A neutral Sr vacancy (site 3 of 3) in Sr4Bi2O (P21/m) (28-atom cell) was studied in HSE, where its average outward relaxation of the first-neighbor shell around the defect equals 0.491 Å and its maximum host-atom displacement equals 0.748 Å.

Cu substituting for Sb in rhombohedral Sb (R-3m) (1 in 32) was studied in HSE (remark: doubtful: this method may have relaxed the cell to another structure than the given one), where its electronic density of states near the Fermi level (within about 0.4 eV) equals 0.206 states/eV per atom.

Within HSE, neutral antisite Ta on the Ru sublattice (TaRu) (next to 10 Ru and 2 Ta) in TaRu₅ (C2/c) (36-atom cell, Ru-rich) (remark: doubtful: it includes the strain energy of another functional's geometry) is found to have an energy of formation of -0.24 eV.

Within SOGGA, the (001) facet of sodium copper trifluoride (Pnma) (5.4 Å film) is found to have a net spin moment of 0.08 μB/atom.

Ba₂Bi₅As (Cm) was studied in MACE-MPA-0 (machine-learned potential), where its polycrystalline transverse sound velocity equals 1.248 km/s and its θ_D from the mean sound velocity equals 124.8 K.

SrAuSn₂ (Cmcm) was studied in PET-MAD-S 1.6 (machine-learned potential), where its E_form equals -0.60 eV per atom.

Within r²SCAN, the (110) facet of Pd₃In₂Sb (Cmcm) (12.2 Å film) is found to have an electronic density of states near the Fermi level (within about 0.2 eV) of 0.441 states/eV per atom.

Y on the Sc site (YSc) in ScBr₂I (C2/m) (1 in 8) was studied in optB86b-vdW (remark: doubtful: it includes the strain energy of another functional's geometry), where its substitution energy E_sub equals -0.61 eV.

Within r²SCAN, the (101) facet of MoPt₅Cu₄ (P4/mmm) (5.4 Å film) is found to have a ⟨d_NN⟩ of 2.549 Å, a z_max − z_min of the slab's atomic positions of 4.629 Å and a shortest interatomic contact of 2.445 Å.

Ca2Cu2Ga (Immm) was studied in r²SCAN, where its a-axis lattice constant equals 4.268 Å, its unit cell dimension b equals 5.353 Å, its c lattice constant equals 8.972 Å, its D_calc equals 4.487 g/cm^3, its ⟨d_NN⟩ equals 2.738 Å and its shortest interatomic contact equals 2.526 Å.

Within SevenNet-l3i5 (machine-learned potential), Al on the C site (AlC) (site 1 of 2) in Si₆C (R3m) (1 in 8) is found to have a substitution energy E_sub of -0.80 eV.

The (010) facet of Bi₂InO₄F (C2/m) (3.4 Å film) was studied in HSE, where its calculated band gap equals 4.59 eV.

Within HSE, Ga on the Si site (GaSi) (site 9 of 10) in Sn₃GeSi₁₀ (Cm) (1 in 50) is found to have an electronic density of states near the Fermi level (within about 0.4 eV) of 0.041 states/eV per atom.

The (110) facet of Ta₂Ir₂AlSb (I-42d) (4.3 Å film) was studied in r2SCAN+D3(BJ)-ATM, where its γ_surf equals 2.42 J m⁻².

Within mBEEF, a neutral Au interstitial (Auᵢ) in CaPd₄Au₈ (C2/m) (26-atom cell, from the pure elements) (remark: doubtful: it includes the strain energy of another functional's geometry) is found to have an energy of formation of 1.12 eV.

Sr2FeNbO6 (P21/c) was studied in PBEsol+DMFT (remark: not the ground state), where its largest paramagnetic-state d-shell local moment at long times equals 4.676 μ_B and its largest unscreened (instantaneous) d-shell local moment equals 4.706 μ_B.